Calculated properties

| Crystal | Space group | System | Theory | Remark | Result |
|---|---|---|---|---|---|
| B3-type AlN with Er at 8.33% cation-site occupancy | - | relaxed lattice parameters and positions (zero stress), one Al₄₄Er₄N₄₈ SQS, no configurational averaging | r2SCAN+rVV10 | not checked against measurements | lattice constant a 4.434 Å |
| amorphous In-Zn oxide (In:Zn = 1:3) | - | O atom (bonded to 2 In and 2 Zn; 3.47 Å from the defect) at an O vacancy (charge 0; the missing O was bonded to 2 In and 2 Zn; nearest metals Zn at 1.6 Å, Zn at 1.8 Å, In at 1.9 Å, In at 2.8 Å and Zn at 2.9 Å) | r2SCAN | not checked against measurements; a learned potential made the glass; with the core hole its sign may differ | initial-state O 1s binding-energy shift (relative to its element's mean in the defect-free film) 0.39 eV; initial-state O 1s binding-energy shift (relative to the same atom without the defect) -0.10 eV |
| Au1 Ca3 N1 | Pm-3m | r2SCAN lattice parameters and atomic positions | r2SCAN + SOC + Boltzmann transport with a constant mean free path | the same calculation in r2SCAN missed its lab check; the mean Hall coefficient's sign depends on the scattering that is assumed | ordinary weak-field Hall coefficient at 295 K (negative if electron-like) -4.35 ×10⁻¹⁰ m³/C |
| reaction ScCp2Cl(g) + 2 [Al(N(CH3)2)3]2(g) → Al3Sc(s) + AlCl(g) + 12 CH3NCH2(g) + 5 C2H2(g) + 6 H2(g) | - | - | ωB97M-V with measured sublimation enthalpies and rev-vdW-DF2's formation energy of the solid | this method missed its lab check | reaction enthalpy at 298 K 33.56 eV |
| W on Hf's site in free-standing monolayer 1T-HfS2 | - | - | r2SCAN+rVV10 | a lower bound, as the guest's own compounds aren't counted; not checked against measurements | formation energy when neutral (Hf-rich, with W from bcc W) 4.55 eV; formation energy when neutral (S-rich, with W from bcc W) -0.66 eV |
| Ir | Fm-3m | self-supporting film (orientation (111), thickness 0.44 nm), 2 atomic layers thick, [10-1] transport direction, T = 300 K | PBEsol + non-self-consistent spin-orbit coupling on rescaled r2SCAN geometries | not checked against measurements | ballistic conductance per width (Fermi level shifted by -0.2 eV) 11.7 G₀/nm; ballistic conductance per width (Fermi level shifted by -0.1 eV) 11.7 G₀/nm; ballistic conductance per width (Fermi level shifted by +0.1 eV) 12.2 G₀/nm; ballistic conductance per width (Fermi level shifted by +0.2 eV) 11.3 G₀/nm |
| [BF₂(OH)(H₂O)]⁰(aq) | - | singlet tetrahedral complex | ωB97M-V/SMD//B3LYP-D4 with no outer waters | - | HOMO energy -11.674 eV; LUMO energy (may be a diffuse state) 0.617 eV; continuum solvation energy -93.3 kJ/mol; dipole moment 7.17 D |
| perovskite CaTiO3 with 6 Zr for Ti in 8 formula units | - | one quasi-random cell, stress-free, space group P21, pseudocubic axes a ≤ b ≤ c | PBEsol | not checked against measurements | lattice constant a 3.944 Å; lattice constant b 3.944 Å; lattice constant c 3.966 Å; volume per formula unit 61.66 Å³; mean bond angle at the anions that join octahedra 146.5 degrees; largest deviation of a cell angle from 90° 1.9 degrees |
| a free-standing (101) film of 6 cation layers cut from tetragonal (P42/nmc) HfO2 | - | indexed on a 3.6 × 3.6 × 5.2 Å cell, bare, doped with 1 N for O and 1 F for O per 45 Å² cell, dopants in the second cation layer | r2SCAN+rVV10 | not checked against measurements; includes the doped film's leaving its phase | solution energy (taking up HF and NH3 and giving off H2O) 0.948 eV per N; change on doping in the vacuum-level step (face near the dopants minus far face) -2.39 eV |
| bare W(110) | - | reaction SiH3(NSi2H6) → SiH2(NSi2H6)* + H* at a full inhibitor layer of (dimethylamino)trimethylsilane (bound by SiMe3(NMe2) → SiC5H14N* + ½ H2; 2.0 per nm²), 1.48 nm² cell, gas at 10 Pa | transition-state theory on rev-vdW-DF2//r2SCAN+rVV10 | not checked against measurements; assumes that the H is carried off; the inhibitors move aside, over an unknown barrier; with estimated vibrations | log10 of the net rate per site in s⁻¹, ignoring competing reactions (150 °C) 4.4; log10 of the net rate per site in s⁻¹, ignoring competing reactions (250 °C) 4.3; log10 of the net rate per site in s⁻¹, ignoring competing reactions (350 °C) 4.3 |
| Hf(NMe2)4 adsorbed on bare CoSi2(111), ending in a Si-Co-Si trilayer | - | molecular adsorbate, areal density 0.91 nm⁻² | r2SCAN+rVV10 | - | net Bader charge on the adsorbate -0.68 e; work function change on adsorption -2.01 eV |
| organosilicate glass (SiCOH) with 25% of its bridges as Si-CH₂-Si (Si₃₂C₁₆O₄₈H₃₂ model) | - | one Ar atom, bottleneck in one cell, ring of 11 Si + 3 C + 8 O, center 0.89 Å from the closest atom of the pristine glass, closest contact d(Ar–H) = 2.37 Å | PBE0-D3(BJ) on r2SCAN+rVV10 geometries | not checked against measurements; the glass is a bond-switching model | barrier to permeation (highest point of the easiest path through the glass, relative to the free gas) 1.19 eV; barrier to diffusion (highest point of the easiest path through the glass, relative to the lowest site) 1.42 eV |
| low-density amorphous structure of InGaZnO₄ at 5.24 grams per cubic centimetre | - | In atom (neighbours O at 2.04, 2.17, 2.20 and 2.42 Å; H at 1.79 Å; nearest metal Zn at 3.03 Å; 1.79 Å from the defect) at interstitial H (charge -1; as H on metal; nearest metals In at 1.8 Å, In at 2.8 Å, Ga at 3.0 Å, Zn at 3.2 Å and In at 3.3 Å) | LAK ΔSCF on r2SCAN geometries | not checked against measurements; a learned potential made the glass; usually not the lowest form at this charge; includes a lasting rearrangement of the glass; without the cell's charged background, about 0.2 eV higher per unit of positive charge | core-level In 3d binding-energy shift (relative to its element's mean in the defect-free film) -0.33 eV |
| Mo(NH₂)(CO)₃* → Mo(CO)₃* + NH₂* on the Mo/N-terminated β-Mo₂N(001) surface | - | - | rev-vdW-DF2 | - | Mo-N distance in the transition state (breaking bond) 3.03 Å; magnitude of the transition state's imaginary frequency (rigid slab) 193 cm-1; net Bader charge on the adsorbate in the transition state -1.65 e; zero-point correction to the forward barrier 0.00 eV |
| bare cubic TaN(100), distorted | - | MoF6 adsorbed, 1.54 nm² cell | optB88-vdW//r2SCAN+rVV10 | not checked against measurements; a structure isn't fully relaxed; its electronic state is in doubt; the ideal slab's distortion is peculiar to this cell | molecular adsorption energy (negative if bound) -5.11 eV |
| bare Ge(001)-(2×1) surface, biaxial strain +1.5% | - | reaction Ge2H6(g) → GeH3* + GeH3* (dissociative adsorption; the two halves go to the two atoms of one dimer) at whichever two nearby dimer atoms give the lowest path (bare Ge and bare Ge), in-plane supercell area 2.64 nm² | transition-state theory on HSE06-D3(BJ)//r2SCAN+rVV10 | r2SCAN+rVV10 missed its lab check on barriers; a lower path may exist | log10 of the rate of crossing the barrier in s⁻¹ (from the gas at 1 Torr, per free site, 300 °C) 2.4; log10 of the rate of crossing the barrier in s⁻¹ (from the gas at 1 Torr, per free site, 400 °C) 2.3; log10 of the rate of crossing the barrier in s⁻¹ (from the gas at 1 Torr, per free site, 500 °C) 2.3; log10 of the rate constant of crossing the barrier in s⁻¹ (from the adsorbed state, 300 °C) 6.9; log10 of the rate constant of crossing the barrier in s⁻¹ (from the adsorbed state, 400 °C) 7.7; log10 of the rate constant of crossing the barrier in s⁻¹ (from the adsorbed state, 500 °C) 8.4 |
| FCO + FCO dissociation channel of the isolated (COF)₂ molecule | - | parent molecule: oxalyl fluoride | r2SCAN-D4//ωB97X-D3(BJ) | not checked against measurements | bond dissociation energy at 0 K 3.45 eV |
| the gas-phase ion-pair formation e⁻ + BCl(NH2)2 → B(NH2)2⁺ + Cl⁻ + e⁻ | - | - | ωB97M-V//ωB97X-D3(BJ) | not checked against measurements | thermochemical threshold energy at 0 K 7.46 eV |
| reaction WOCl4(g) + 5/2 Si2H6(g) → WSi2(s) + 2 SiCl2(g) + SiO(g) + 15/2 H2(g) | - | - | optB88-vdW//rev-vdW-DF2 | this method missed its lab check, putting depositions too far uphill | electronic reaction energy 1.18 eV; reaction free energy with each gas at 1 bar (200 °C) -3.12 eV; reaction free energy with each gas at 1 bar (300 °C) -3.92 eV; reaction free energy with each gas at 1 bar (400 °C) -4.73 eV |
| gaseous N2 | - | name: nitrogen | B2GP-PLYP-D3(BJ)//ωB97X-D3(BJ) | - | vertical ionization energy 15.61 eV; adiabatic ionization energy 15.57 eV |
| methylated silica glass (SiCOH) with three Si atoms for every two methyl groups (simulation cell Si₂₇C₁₈O₄₅H₅₄) | - | reaction Si-O + NH3 → Si-NH2 + H-O of one molecule with one Si-O bond, mean value for 3 representative bonds | r2SCAN+rVV10 | this method missed its lab check on reaction energies; the glass is a bond-switching model | reaction energy (from the free gas and the empty glass, negative if favourable) 0.63 eV |
| amorphous InZnO_x (In/Zn = 1/5) | - | In atom (neighbours O at 2.07, 2.07, 2.09, 2.12 and 2.50 Å; nearest metal Zn at 3.13 Å; 3.57 Å from the defect) at interstitial H (charge 0; as H on metal; nearest metals Zn at 1.7 Å, Zn at 1.7 Å, Zn at 2.6 Å, Zn at 2.8 Å and Zn at 2.9 Å) | r2SCAN | a learned potential made the glass; this form is never the stable one in HSE06 | net s spin on the atom (in its PAW sphere) -0.001 electrons; net p spin on the atom (in its PAW sphere) -0.001 electrons; net d spin on the atom (in its PAW sphere) 0.001 electrons |
| Sn(NMe2)4 adsorbed on bare TiN(100) | - | coverage 0.86 per nm², reacted: split into SnC6H18N3 (on Ti) and C2H6N (on Ti), 1 Sn-N bond opened | r2SCAN+rVV10 | this method missed its lab check; other products may be lower | reactive adsorption energy from the gas (negative if exothermic) -4.68 eV |
| Cu₂O(100) model of the Cu native oxide, with 5.6 bridging OH sites per nm² | - | reaction O-H* + MoCl5 → O-MoCl4* + HCl at a full inhibitor layer of aniline (bound by aniline + OH* → C6H6N* + H2O; 4.2 per nm²), 1.43 nm² supercell, gas pressure 10 Pa | transition-state theory on optB88-vdW//r2SCAN+rVV10 | not checked against measurements; the adsorbed precursor is ionized, so this holds only at about one per cell; with estimated vibrations | log10 of the net rate per site in s⁻¹, ignoring competing reactions (250 °C) -13.1; log10 of the net rate per site in s⁻¹, ignoring competing reactions (400 °C) -10.2; log10 of the net rate per site in s⁻¹, ignoring competing reactions (550 °C) -8.3 |
| a-In–Ga–Zn–O with cation ratio In:Ga:Zn = 3:1:1 | - | Zn atom (neighbours O at 1.89, 1.95 and 1.99 Å; H at 1.76 Å; nearest metal Zn at 2.77 Å; 1.76 Å from the defect) at an O vacancy holding one H (charge -1; as H on metal; the missing O was bonded to 2 In and 1 Zn; nearest metals In at 1.6 Å, In at 2.1 Å, In at 2.2 Å, Zn at 2.6 Å and Zn at 3.1 Å) | LAK ΔSCF on r2SCAN geometries | not checked against measurements; a learned potential made the glass; it may ionize in a larger cell; metals trap two of the electrons, and in HSE06 such forms are almost never as stable as charge +1; without the cell's charged background, about 0.2 eV higher per unit of positive charge | core-level Zn 2p binding-energy shift (relative to its element's mean in the defect-free film) 0.86 eV |
| C-type Sc₂O₃ | - | Pᵢ | HSE06 | a lower state may be missing; the guest may have taken a host atom's site; the host's gap may be too narrow; this method missed its lab check | transition level above valence band (-1/-3) 4.63 eV; transition level below conduction band (-1/-3) 1.08 eV |
| monoclinic (P21/c) ZrO2 with Yb on 18.8% of the cation sites and compensating vacancies on 4.69% of the O sites | - | stress-free, one quasi-random Zr26Yb6O61 cell | r2SCAN | the monoclinic phase is strongly distorted | mean static permittivity (at fixed strain) 19.9; lowest principal static permittivity (at fixed strain) 17.7; middle principal static permittivity (at fixed strain) 20.3; highest principal static permittivity (at fixed strain) 21.6 |
| gas-phase reaction Al(C2H5)2Cp → Al(C2H5)2 + Cp | - | - | ωB97M-V//PBE0-D3(BJ) | not checked against measurements | reaction enthalpy at 298 K 352.5 kJ/mol |
| β-Si3N4(0001) with 6.0 F and 6.0 NH per nm² | - | surface N atom (bonded to 3 Si; 1.1 Å below the surface's top heavy atom; one of 3 alike) | r2SCAN+rVV10 | - | bond length N-Si 1.71 Å |
| anation of [Ce(H₂O)₈]³⁺ by H₂PO₄⁻ in aqueous medium to yield [Ce(H₂PO₄)(H₂O)₇]²⁺ and H₂O | - | ligand, in any protonation state: phosphate | ωB97M-V/SMD//B3LYP-D4 with 12 explicit outer waters | this method missed its lab check; the method's mean absolute error on like measurements is 1.8 log units | log10 of the binding constant at 25 °C 1.8; standard Gibbs energy of reaction at 25 °C -10.3 kJ/mol |
| O⁺ fragment ion production via e⁻ + RuO₂F → RuOF + O⁺ + 2e⁻ in the gas phase | - | - | CCSD(T)//ωB97X-D3(BJ) | not checked against measurements; some of this molecule's thresholds have a large triples correction; a ground state's spin is unsure | thermochemical threshold energy at 0 K 18.32 eV |
| amorphous InGaO_x (In/Ga = 1/5) | - | Ga atom (with a share of the trapped electrons; neighbours O at 1.87, 1.95 and 2.02 Å; nearest metal Ga at 2.56 Å; 1.48 Å from the defect) at an O vacancy (charge 0; the missing O was bonded to 3 Ga; nearest metals Ga at 1.5 Å, Ga at 1.6 Å, Ga at 2.3 Å, In at 3.1 Å and Ga at 3.4 Å) | r2SCAN | not checked against measurements; a learned potential made the glass; with the core hole its sign may differ | initial-state Ga 1s binding-energy shift (relative to its element's mean in the defect-free film) 0.19 eV; initial-state Ga 1s binding-energy shift (relative to the same atom without the defect) 0.10 eV |